{"formula": "V3GaC", "sg": "Cmcm", "xc": "mBEEF", "remark": "doubtful: it includes the strain energy of another functional's geometry", "ΔEf [eV/atom]": -0.47}
{"formula": "SrLaRh5As2", "sg": "P4/mmm", "case": "Zr substituting for La, 1 in 4", "xc": "PET-OMat-S (machine-learned potential)", "substitution energy E_sub [eV]": -0.79}
{"formula": "zirconium nickel phosphide (ZrNi4P2)", "sg": "P42/mnm", "xc": "LDA", "remark": "doubtful: the average over energy may be far from the value at the Fermi level itself, and can even change the other way", "average DOS within approximately ±0.4 eV of the Fermi level [states/eV per atom]": 0.707}
{"formula": "scandium iron cobalt antimonide (ScFeCo2Sb2)", "sg": "Pmn21", "case": "Pt_{Fe} defect, on 1 of 4 sublattice sites", "xc": "TASK", "average DOS within approximately ±0.4 eV of the Fermi level [states/eV per atom]": 0.493, "electron spin polarization in an energy window around EF [%]": 15.75, "total magnetic moment per cell [Bohr magnetons]": 11.03, "largest local magnetic moment (spin contribution) [Bohr magnetons]": 3.318}
{"formula": "Ta2PdSe6", "sg": "C2/m", "case": "As substituting for Se (site 3 of 3), 1 in 30", "xc": "r2SCAN+D3(BJ)", "average DOS within approximately ±0.4 eV of the Fermi level [states/eV per atom]": 0.195}
{"formula": "Rh-Ni-Cu compound RhNiCu6", "sg": "P4/mmm", "case": "neutral H_{i} defect, 32 atoms per supercell", "xc": "GAM", "average DOS within approximately ±0.4 eV of the Fermi level [states/eV per atom]": 0.688}
{"formula": "Sr-Pd-Ga compound SrPd2Ga3", "sg": "P6/mmm", "case": "neutral V_{Ga} defect, 36 atoms per supercell", "xc": "HSE06", "average DOS within approximately ±0.4 eV of the Fermi level [states/eV per atom]": 0.416}
{"formula": "Pd-Ni compound PdNi4", "sg": "I4/m", "case": "(110) surface, 12.0 Å thick film", "xc": "SevenNet-l3i5 (machine-learned potential)", "surface energy γ [J/m²]": 2.35}
{"formula": "In4AlPAs4", "sg": "I-4m2", "case": "Sn substituting for In (next to 2 As and 2 P), 1 in 12", "xc": "AM05", "computed HOMO-LUMO gap [eV]": 0.000}
{"formula": "manganese rhodium cobalt germanide (MnRhCoGe)", "sg": "F-43m", "xc": "HSE06", "ΔEf [eV/atom]": -0.57}
{"formula": "Ba-Au-Sn compound BaAuSn3", "sg": "I4mm", "xc": "PBEsol", "average DOS within approximately ±0.4 eV of the Fermi level [states/eV per atom]": 0.309}
{"formula": "cesium manganese oxide (Cs3MnO3)", "sg": "P1", "case": "neutral V_{O} defect (site 3 of 3), 28 atoms per supercell", "xc": "r2SCAN+rVV10", "computed largest spacing between adjacent energy levels near the Fermi level [eV]": 0.801, "computed HOMO-LUMO gap [eV]": 0.801}
{"formula": "sodium chromium selenide (NaCr5Se8)", "sg": "C2/m", "case": "neutral Se_{i} defect, 28-atom supercell, elemental reference states", "xc": "PET-OMat-S (machine-learned potential)", "defect formation enthalpy ΔHf [eV]": 1.13}
{"formula": "Ru-Ir compound RuIr3", "sg": "P-6m2", "case": "Pt_{Ir} defect (next to 12 Ir), on 1 of 27 sublattice sites", "xc": "PET-MAD-S 1.6 (machine-learned potential)", "substitution energy E_sub [eV]": 0.20}
{"formula": "AuAgK2SeS", "sg": "Cm", "xc": "PBEsol", "S-wave velocity of the polycrystalline material [km/s]": 1.820, "Debye temperature (elastic) [K]": 205.4}
{"formula": "M'-TaLuO4", "case": "Sr_{Lu} defect, on 1 of 4 sublattice sites", "xc": "r2SCAN+rVV10", "total magnetic moment per cell [Bohr magnetons]": 1, "largest local magnetic moment (spin contribution) [Bohr magnetons]": 0.093}
{"formula": "BaSrPdAg", "sg": "F-43m", "xc": "r2SCAN", "cell length a [Å]": 7.783}
{"formula": "Pt6Ga8Si", "sg": "R-3", "case": "(10-11) surface, 11.7 Å film", "xc": "r2SCAN", "mean nearest-neighbor separation [Å]": 2.471, "geometric slab thickness excluding atomic radii [Å]": 11.05, "shortest interatomic distance d_min [Å]": 2.395}
{"formula": "Ru-Ir-Ni-Al compound RuIr2NiAl4", "sg": "P4mm", "case": "(110) surface, 8.4 Å thick film", "xc": "BLYP", "average DOS within approximately ±0.2 eV of the Fermi level [states/eV per atom]": 0.468}
{"formula": "Zr-V-Ga compound Zr6VGa2", "sg": "P-62m", "case": "(10-10) surface, 19.6 Å thick film", "xc": "PBEsol", "surface energy γ [J/m²]": 1.81}
{"formula": "Ru-Rh-Al compound RuRh3Al4", "sg": "Pmmm", "xc": "r2SCAN+D3(BJ)-ATM", "average DOS within approximately ±0.4 eV of the Fermi level [states/eV per atom]": 0.177}
{"formula": "thallium zirconium selenide (Tl2ZrSe3)", "sg": "P21/m", "xc": "HSE03", "computed band gap [eV]": 0.96}
{"formula": "Ga6P3As2Sb", "sg": "Cm", "case": "Sn substituting for As (site 2 of 2), 1 in 6", "xc": "HSE06", "remark": "doubtful: it includes the strain energy of another functional's geometry", "substitution energy E_sub [eV]": 2.09}
{"formula": "petedunnite (ZnCaSi2O6)", "case": "In_{Si} defect, on 1 of 8 sublattice sites", "xc": "r2SCAN", "computed largest spacing between adjacent energy levels near the Fermi level [eV]": 3.970, "computed HOMO-LUMO gap [eV]": 0.104}